{"compound": "complex of one sulfur vacancy and 2 fluorine atoms near the interface of amorphous HfO2 on single-layer MoS2", "system": "d = 1.5 Å from interface 1 into ML MoS2", "method": "HSE06+D3(BJ)", "remark": "one site in one model; one charge is only metastable; includes a wider rearrangement of the stack; this method missed its lab check", "thermodynamic charge transition level ε(+1/0) relative to the valence band maximum of monolayer MoS2 [eV]": -0.80}
{"compound": "Mo(acac)3 on the O-covered Mo(110) surface (O coverage 6.8 nm⁻²)", "system": "1.75 nm² cell, acac: acetylacetonate", "method": "rev-vdW-DF2", "remark": "this method missed its lab check on clean surfaces", "adsorption energy (negative values indicate binding) [eV]": -5.13, "coverage-induced change in adsorption energy from the clean surface (positive if weaker) [eV]": 1.70}
{"compound": "polar orthorhombic ZrO2 (space group Pca2_1) with 6.25% of the cations replaced by Mg and 12.5% by Ta", "system": "fully relaxed, one Zr26Ta4Mg2O64 special quasirandom structure (SQS), single-domain, x_1 along the long axis and x_3 along P, with P referenced to fluorite", "method": "LDA", "remark": "not checked against measurements", "elastic stiffness constant C11 [GPa]": 377, "elastic stiffness constant C22 [GPa]": 380, "elastic stiffness constant C33 [GPa]": 366, "elastic stiffness constant C23 [GPa]": 126, "elastic stiffness constant C13 [GPa]": 116, "elastic stiffness constant C12 [GPa]": 153}
{"compound": "gaseous Hf(OMe)3(OMe2)", "system": "name: (dimethyl ether)trimethoxohafnium", "method": "ωB97M-V//ωB97X-D3(BJ)", "remark": "not checked against measurements", "adiabatic electron affinity (anion is a weakly bound complex of fragments) [eV]": 0.14}
{"compound": "aluminum arsenide", "space_group": "F-43m", "system": "shear plane (001), shear direction [110], remaining stresses zero", "method": "r²SCAN", "strain energy at 21% shear strain [meV/atom]": 174.3, "strain energy at 24.5% shear strain [meV/atom]": 232.1, "strain energy at 28% shear strain [meV/atom]": 294.7, "strain energy at 31.5% shear strain [meV/atom]": 359.9, "strain energy at 35% shear strain [meV/atom]": 425.8, "strain energy at 38.5% shear strain [meV/atom]": 486.4}
{"compound": "monoclinic gallium(III) oxide", "system": "Ga-site Be adjacent to Ga-site Sn (Be_Ga–Sn_Ga), charge +1, spin 1/2, on the Ga site with 4 O at a mean 1.84 Å and the Ga site with 6 O at a mean 2.00 Å, about Cs symmetry, nucleus: Ga with 4 O at 1.83 to 1.88 Å, 3.36 Å from the atom with the most spin, mean of 2 alike", "method": "r2SCAN on HSE06 geometries", "remark": "the isotropic part lacks core polarization; in a test radical the isotropic part was over 25% off the all-electron value", "A_iso(⁶⁹Ga) [MHz]": -7.11, "b(⁶⁹Ga) (axial hf term, A∥ = a + 2b) [MHz]": 0.39}
{"compound": "a-InGaZnO (In:Ga:Zn = 1:4:1)", "system": "O atom (neighbours Ga at 1.85 Å (which has 5 O), Ga at 2.00 Å (6 O), In at 2.13 Å (6 O); 2.84 Å from the defect) at interstitial H (charge -1; as H on metal; nearest metals Ga at 1.5 Å, Ga at 2.6 Å, Ga at 2.6 Å, In at 2.9 Å and Zn at 3.2 Å)", "method": "r²SCAN", "remark": "not checked against measurements; a learned potential made the glass; usually not the lowest form at this charge; includes a lasting rearrangement of the glass; without the cell's charged background, about 0.2 eV higher per unit of positive charge; with the core hole its sign may differ", "initial-state O 1s core-level binding energy shift relative to the O average in the defect-free film [eV]": -0.32, "initial-state contribution to the O 1s binding energy shift, referenced to the same atom with no defect present [eV]": -0.29}
{"compound": "(In, Ta) co-doped rutile TiO2 with 1 In and 1 Ta on Ti sites in 16 formula units", "system": "lowest-energy configuration found, relaxed to zero stress, space group Cm, parent rutile axes with a ≤ b", "method": "PBEsol", "remark": "not checked against measurements; the rutile cell can't hold a distortion that may lower it; functionals disagree on how polar it is; undoped rutile TiO2 comes out much too soft; includes local shifts around the defects", "mean polar off-centring of titanium along the a axis [Å]": 0.009, "polar displacement parallel to b averaged over titanium sites [Å]": 0.009, "mean Ti polar displacement ⟨uc⟩ [Å]": 0.056}
{"compound": "non-crystalline In-Zn oxide of metal composition In:Zn = 2:1", "system": "O atom (bonded to 4 In; 3.50 Å from the defect) at interstitial H (charge -1; as a hydroxyl; nearest metals In at 2.4 Å, In at 2.5 Å, Zn at 2.6 Å, In at 2.7 Å and In at 2.8 Å)", "method": "r²SCAN", "remark": "such values missed their lab check; a learned potential made the glass; it may ionize in a larger cell; metals trap two of the electrons, and in HSE06 such forms are almost never as stable as charge +1; includes a lasting rearrangement of the glass", "¹⁷O quadrupolar coupling constant C_Q [MHz]": 3.13, "quadrupole asymmetry parameter η": 0.85}
{"compound": "[1-210]-tilt (10-16) symmetric grain boundary in hexagonal close-packed titanium", "method": "PBEsol", "remark": "the same calculation in r2SCAN missed its lab check", "grain boundary energy [J/m^2]": 0.800}
{"compound": "fluorine-terminated (101) surface of α-cristobalite SiO2 with 4.9 F atoms/nm²", "system": "surface F atom (bonded to Si, and to Zr of the adsorbate; 0.5 Å below the adsorbate-free surface's top heavy atom) beside intact adsorbed Zr(NMe2)4, coverage = 0.61/nm2", "method": "r2SCAN+rVV10", "remark": "at best metastable, as a reacted form is lower", "interatomic distance between bonded F and Si atoms [Å]": 1.81, "F–Zr bond length to the adsorbate [Å]": 2.28}
{"compound": "bare CoSi2(111), ending in a Si-Co-Si trilayer", "system": "ordered monolayer of the carboxylic acid C5H10O2 (R-COOH → RCOO* + ½ H2, R = butyl), 3.28 molecules per square nanometre, with 2 in the computational cell", "method": "rev-vdW-DF2", "remark": "this kind of calculation missed its lab check; such changes were mostly too negative", "work function change upon coating [eV]": -2.15}
{"compound": "SiI3OCH3 adsorbed on Si-terminated ZrSi2(021) (c < a < b)", "method": "r2SCAN+rVV10//rev-vdW-DF2", "remark": "the same calculation in rev-vdW-DF2 missed its lab check", "adsorption energy (negative values indicate binding) [eV]": -0.81, "formation energy with respect to gaseous CH4, H2O, SiH4, HI and H2 [eV]": -2.60}
{"compound": "HCHO on Rh(111) with 2.5 Me-amd nm⁻² preadsorbed", "system": "1.57 nm² cell, Me-amd: N,N'-dimethylacetamidinate", "method": "rev-vdW-DF2", "remark": "this method missed its lab check on clean surfaces", "adsorption energy (negative values indicate binding) [eV]": -1.21}
{"compound": "thermal ALD of NiSi on Ni/Si-terminated NiSi(111) using Ni(CO)4 and then SiH2Cl2", "system": "doses: 10 Pa for 2 s then 100 Pa for 10 s, with 5 s purges", "method": "a mean-field microkinetic model on r2SCAN+rVV10//rev-vdW-DF2 (worse than guessing on published processes)", "remark": "this model missed its lab check; growth from the precursor alone may be false; the model has no sink for the precursor's carbon, so any that stays limits growth; no growth of NiSi, with solid C favoured; that may be false, as this functional puts deposition too far uphill", "net Ni GPC at 100 °C [atoms/nm²]": 0.00, "net Si GPC at 100 °C [atoms/nm²]": 0.00}
{"compound": "SiH3N(CH3)2 + CH3C(O)OH → SiH3OC(CH3)(O) + HN(CH3)2 (gas-phase protonolysis)", "method": "PW6B95-D3(BJ)//ωB97X-D3(BJ)", "ΔHr(T = 298 K) [kJ mol⁻¹]": -34.8}
{"compound": "dangling bond of O3≡Si• type near the SiO2/Si0.75Ge0.25(001) interface (Si0.75Ge0.25 strained to Si)", "system": "3.6 Å into the amorphous SiO2 from interface 2, total charge 0, reaction: Si• + H2O → Si-OH + H", "method": "r²SCAN", "remark": "one path at one site in one model; the bonds that change differ from those named; the released atom ends up bonded, not free; not checked against measurements", "final-state energy on the reaction path, measured from the unreacted neutral dangling bond and isolated H2O [eV]": -1.86}
{"compound": "monoclinic ZrO2", "space_group": "P21/c", "system": "Hf on Zr's site next to Ti on Zr's site, charge -1, spin 1/2, about C1 symmetry, nucleus: Zr with 7 O at 2.06 to 2.29 Å, 3.43 Å from the atom with the most spin", "method": "r2SCAN on HSE06 geometries", "remark": "not checked against measurements", "quadrupole interaction constant eQV_zz/h for zirconium-91 [MHz]": -19.8}
{"compound": "bixbyite In2O3", "space_group": "Ia-3", "system": "Co on In's site, S6-symmetric In site, charge +1, 1 unpaired electron, no free-carrier scattering, 1e20 defects/cm³", "method": "HSE06 (partly with r2SCAN force constants) + T-matrix and Boltzmann transport", "remark": "the same calculation in r2SCAN missed its lab check on dopants that give free carriers; the defect's scattering is probably a little low; leaves out scattering by the defect's spin or reorientation; the change in the bonds probably reaches beyond the atoms calculated", "average rate of phonon scattering by defects at 0.5 THz from bond-stiffness changes alone [ns⁻¹]": 0.0083, "average rate of phonon scattering by defects at 1 THz from bond-stiffness changes alone [ns⁻¹]": 0.12, "average rate of phonon scattering by defects at 1.5 THz from bond-stiffness changes alone [ns⁻¹]": 0.62, "average rate of phonon scattering by defects at 2 THz from bond-stiffness changes alone [ns⁻¹]": 2.3, "average rate of phonon scattering by defects at 3 THz from bond-stiffness changes alone [ns⁻¹]": 23, "average rate of phonon scattering by defects at 4 THz from bond-stiffness changes alone [ns⁻¹]": 49}
{"compound": "Cl-doped amorphous Ga-Zn-O (one Cl_O, Ga:Zn = 1:2)", "system": "avg. over sites", "method": "HISS + transition-state theory with r2SCAN prefactors", "remark": "a learned potential made the glass; not checked against measurements; a lower hop is often missed; one hop doesn't show how mobile it is", "log₁₀(k/s⁻¹) for the lowest-barrier Cl hop to another site, q = +1, 100 °C": -14.2, "log₁₀(k/s⁻¹) for the lowest-barrier Cl hop to another site, q = +1, 250 °C": -6.3, "log₁₀(k/s⁻¹) for the lowest-barrier Cl hop to another site, q = +1, 400 °C": -1.9}
{"compound": "the reaction AlI3* → AlI2* + I* on Al-terminated Al3Ti(110) precovered with 8.6 CH3 per nm²", "system": "1.4 nm² cell", "method": "optB88-vdW//rev-vdW-DF2", "remark": "the same calculation in rev-vdW-DF2 missed its lab check on clean surfaces' barriers; the layer has a lower arrangement that the search missed; the layer is metastable; only an estimate, as no saddle converged", "activation energy from the adsorbed reactant [eV]": 3.18, "TS energy vs. gas-phase reactant [eV]": 2.19}
{"compound": "perovskite CaTiO3:Zn,Ta (1 Zn_Ti + 2 Ta_Ti per 8 f.u.)", "system": "minimum-energy configuration among those sampled, fully optimized, P1 symmetry, a ≤ b ≤ c in pseudocubic notation, monodomain, clamped-cell response at 0 K", "method": "r2SCAN+rVV10 with PBEsol's Born charges and ε∞", "remark": "this method missed its lab check; the cell is polar, so this may be a frozen ferroelectric's response; r2SCAN+rVV10 overestimates undoped CaTiO3's permittivity", "secant permittivity along b between ±1 MV/cm": 128, "electric-field-induced polarisation at 1 MV/cm along the stiffer of +b and −b [μC/cm2]": 9.39, "b-axis energy storage density (ESD) at 1 MV/cm in the stiffer sense [J/cm³]": 3.96, "electric-field-induced polarisation under 1 MV/cm in the more polarisable sense of the b axis [μC/cm2]": 13.12, "energy storage density at 1 MV/cm along b, in the softer direction [J/cm³]": 4.00}
{"compound": "interstitial-type O defect near the boundary of non-crystalline Al2O3 on non-crystalline SiO2", "system": "0.7 Å into the amorphous SiO2 from interface 2, bonded to 1 Al + 1 Si at charge +1, bonded to 1 Al + 1 Si at charge -2, Fermi level at the VBM of amorphous Al2O3, against O2 molecules", "method": "HSE06", "remark": "one site in one model; the defect moves or rebonds away from this site; not checked against measurements", "ΔHf (q = +1) [eV]": 0.91}
{"compound": "NaTaO3 perovskite", "system": "(110) film, 0% epitaxial strain, P-1 structure", "method": "r2SCAN+rVV10", "remark": "not checked against measurements", "E(strained) − E(stress-free) [meV per formula unit]": 1.5, "⟨σ∥⟩ (tension positive) [GPa]": 0.0}